Calculated properties

| Compound | Symmetry | Case | Functional | Remark | Result |
|---|---|---|---|---|---|
| YFeNi₄ | Cmmm, no. 65 | (010) facet, Ni-terminated, with 2 Ni beneath | DFT-r2SCAN | - | electron work function 4.8 eV |
| ordered Ge₀.₇₅Si₀.₂₅O₂ | P3₂21, no. 154 | P on the Si site, Δμ at the growth limit of lowest defect ΔH_f | r2SCAN with HSE06 band edges | further charges may be stable | E_f(q = +1, E_F = E_VBM) -3.77 eV; E_f(q = 0, E_F = E_VBM) 1.15 eV; E_f(q = -1, E_F = E_VBM) 7.03 eV |
| wurtzite GaP | P6₃mc, no. 186 | (213̄0) facet, GaP-terminated, with GaP beneath | DFT-r2SCAN | - | energy of the lowest unoccupied surface state below the CBM 0.15 eV; tensile surface stress τ averaged over in-plane directions 0.4 N/m |
| C₁₈H₁₅CrNO₃ | P1̄, no. 2 | Cr-site vacancy | r2SCAN+rVV10 with HSE06 band edges | - | unpaired electron number in the q = 0 state 0.00; unpaired electron number in the q = -1 state 1; unpaired electron number in the q = -2 state 0.00 |
| wurtzite MgTe | - | migration of the Mg vacancy, ion charge: 2, path: the easiest | r2SCAN+rVV10 on a learned potential's paths | - | E_mig 0.71 eV |
| BaP₁₀ | Cmc2₁, no. 36 | Se on the P site, crystallographic site 4a located at 0, 0.19, 0.58 | r2SCAN with HSE06 band edges | - | photoluminescence linewidth at 300 K for recombination of a valence-band hole with the defect in charge state 0 0.44 eV |
| AuInO2 | R-3m | (01-12) surface, ending in O over AuIn, from the bulk band edges | DFT-HSE06 | - | ionization potential 5.6 eV |
| wurtzite GaN | P6₃mc, no. 186 | S–Al complex (S_N–Al_Ga) | DFT-r2SCAN | - | lowest energy found relative to the nearest-neighbour configuration for defects 3.23 Å apart in charge state +1 -0.07 eV; lowest energy found relative to the nearest-neighbour configuration for defects 3.73 Å apart in charge state +1 -0.09 eV; lowest energy found relative to the nearest-neighbour configuration for defects 3.74 Å apart in charge state +1 -0.10 eV; lowest energy found relative to the nearest-neighbour configuration for defects 4.54 Å apart in charge state +1 -0.11 eV |